[PBEsol] La2CoGa (R3m) (remark: doubtful: the average over energy may be far from the value at the Fermi level itself, and can even change the other way): density of states within about 0.2 eV of the Fermi level = 0.748 states/eV per atom
[PET-OMat-S (machine-learned potential)] Pd2Cd5Cu (Cmmm) (remark: doubtful: it relaxed to a cell whose proportions differ from the given one's by over 8%): volume = 18.2 Å³/atom
[LDA] La2AgAl7 (P4mm): formation energy = -0.41 eV/atom
[mBEEF] Ga3N2Sb (Cm) (remark: doubtful): density of states within about 0.4 eV of the Fermi level = 0.152 states/eV per atom
[PET-MAD-S 1.6 (machine-learned potential)] HfNi2Si2 (I4/mmm), at 10 GPa: volume = 12.6 Å³/atom
[PBEsol] Y3ScO6 (R-3) (remark: without LO-TO splitting): highest zone-center phonon = 628 cm-1
[HSE06] W3Zn2CdIn6 (Fmmm): volume = 18.4 Å³/atom
[PBEsol] Pb3Ge2S3Se2 (R3m): volume = 24.0 Å³/atom
[PET-OMat-S (machine-learned potential)] BeHgS2 (Cm), +1.5% (001) biaxial strain, out-of-plane dimension fixed: energy relative to the unstrained cell = 3.867 meV/atom, mean in-plane stress, positive in tension = 2.035 GPa
[HSE06] WInO4 (Cmmm): formation energy = -1.77 eV/atom
[HSE12+SOC] Pt2Ge (P63/mmc) (remark: without LO-TO splitting): highest zone-center phonon = 260 cm-1
[OFR2] BaZn2AgGa (I4mm): formation energy = -0.27 eV/atom
[HSE06+D3(BJ)] Sn2HfS3Se3 (P3m1): bulk modulus = 42 GPa
[r2SCAN+SOC] Sc3Se2S2 (C2/m) (remark: doubtful: it includes the strain energy of another functional's geometry): formation energy = -2.12 eV/atom
[r2SCAN+SOC] Ga4P3Sb (I-42m) (remark: doubtful: it includes the strain energy of another functional's geometry): formation energy = -0.41 eV/atom
[rSCAN] Co2AlGe2 (P-3m1), with the lattice vectors of Co2AlSi2: density of states within about 0.2 eV of the Fermi level = 0.300 states/eV per atom
[PET-MAD-S 1.6+D3(BJ) (machine-learned potential)] BaCa2Pb3S6 (C2/m): bulk modulus = 54 GPa
[HISS] Li3Tl (Fm-3m), +0.5% biaxial strain parallel to (111): calculated band gap = 0.00 eV
[PBEsol] Cs2PtH6 (Fm-3m): Poisson's ratio (Hill average) = 0.328, longitudinal speed of sound in a polycrystal = 2.208 km/s, transverse speed of sound in a polycrystal = 1.117 km/s, elastic Debye temperature = 139.1 K
[HSE06] Sc2ZnSnO6 (R3), [0001] axis strained uniaxially by +2%: calculated smallest direct gap = 4.797 eV
[PBEsol] HgCd5Se2Te4 (P3m1) (remark: without LO-TO splitting): highest zone-center phonon = 184 cm-1
[r2SCAN] Cs4Au2SbAs (Amm2): static dielectric constant = 12.0
[PBEsol] Rb2TeO3 (rubidium tellurite) (P321): formation energy = -1.51 eV/atom
[r2SCAN+D3(BJ)] In2Bi2Se5 (P-3m1), -3% biaxial strain parallel to (0001): energy relative to the unstrained cell = 11.65 meV/atom, mean in-plane stress, positive in tension = -2.451 GPa
[PBEsol] ZrPdNiAl (F-43m): formation energy = -0.69 eV/atom
[r2SCAN] GaInN2 (Pmn21): volume = 13.4 Å³/atom
[HSE06] W3MoC4 (Pmm2): calculated band gap = 0.00 eV
[PBEsol] AgTlSe2 (R-3m): bulk modulus = 67 GPa
[PBEsol] MgHg4S5 (I-4m2): lowest optical phonon at the zone centre (negative if imaginary) = 23.87 cm⁻¹, mean lattice thermal conductivity at 300 K = 1.464 W/(m K), lattice thermal conductivity across the c axis at 300 K = 1.696 W/(m K), mean lattice thermal conductivity at 300 K with a single isotope of each element = 1.477 W/(m K)
[PBEsol] TaAl2 (P6222), at 10 GPa: density of states within about 0.2 eV of the Fermi level = 0.662 states/eV per atom
[HSE06] Pd10ZnCd (C2/m): volume = 15.2 Å³/atom
[r2SCAN] Hf2ZrGa3 (Cmmm): lowest optical phonon at the zone centre (negative if imaginary) = 112.7 cm⁻¹